DFT results

Compound & Symmetry & Case & Functional & Remark & Result \\
\hline
In₃Cs & F222 & Sn_In (6-fold site), substituted fraction x = 1/18 & HSE06 & - & calculated occupied-unoccupied gap 0.000 eV \\
GeSi2C2Sn & P1 & - & optB88-vdW & - & calculated occupied-unoccupied gap 0.000 eV \\
ordered GaSe₀.₇₅S₀.₂₅ & C2/m & Bi_S, substituted fraction x = 1/4 & TM & - & calculated occupied-unoccupied gap 0.000 eV \\
rhombohedral NbLiO₃ & R3c & Li_Nb⁰, calculated in a cell of 40 atoms & HSE06 & - & calculated occupied-unoccupied gap 0.000 eV; total magnetization of the cell 4 Bohr magnetons; largest local magnetic moment (spin contribution) 0.880 Bohr magnetons \\
pyrite-type PbO₂ & - & Zn_Pb, 25% Zn substitution & PBEsol+SOC & - & calculated occupied-unoccupied gap 0.000 eV \\
ordered In₀.₇₅Ga₀.₂₅P₀.₅Sb₀.₅ & P1 & - & r2SCAN & - & calculated occupied-unoccupied gap 0.022 eV \\
MgH6Cu3O6Cl2 & P-3m1 & neutral Cu vacancy, 36-atom cell & HISS & - & calculated occupied-unoccupied gap 0.910 eV; total magnetization of the cell 3 Bohr magnetons; largest local magnetic moment (spin contribution) 0.798 Bohr magnetons \\
Ge & P43212 & Te substituting for Ge (site 2 of 2), 8.33% Te & HSE06 & - & calculated occupied-unoccupied gap 0.020 eV \\
GaCu₄La & F-43m & Zn_Cu, substituted fraction x = 1/16 & r2SCAN & - & calculated occupied-unoccupied gap 0.000 eV \\
Al₃In₃P₂As₄ & P3m1 & Si_P (next to 4 Al), substituted fraction x = 1/6 & HSE06 & - & calculated occupied-unoccupied gap 0.000 eV \\
KH₃Cu₂Se₂O₁₀ & C2/m & V_Cu⁰, calculated in a cell of 36 atoms & PBEsol0 & - & calculated occupied-unoccupied gap 2.220 eV; total magnetization of the cell 1 Bohr magnetons; largest local magnetic moment (spin contribution) 0.787 Bohr magnetons \\
In6N3PAs2 & Cm & - & HSE03 & doubtful & calculated occupied-unoccupied gap 0.127 eV \\
monoclinic VInO₄ & C2/m & Cu_In (site 1 of 2), substituted fraction x = 1/4 & DD-r2SCANH & - & calculated occupied-unoccupied gap 2.945 eV; total magnetization of the cell 2 Bohr magnetons; largest local magnetic moment (spin contribution) 1.196 Bohr magnetons \\
double perovskite ZnUBa₂O₆ & - & Os_U, substituted fraction x = 1/4 & TPSSh & - & calculated occupied-unoccupied gap 0.000 eV; total magnetization of the cell 2 Bohr magnetons; largest local magnetic moment (spin contribution) 1.345 Bohr magnetons \\
Ga6NP3As2 & P1 & - & r2SCAN+D3(BJ) & - & calculated occupied-unoccupied gap 0.000 eV \\
zincblende MgSe & - & Si_Mg, 12.5% Si substitution & SG4 & - & calculated occupied-unoccupied gap 0.513 eV \\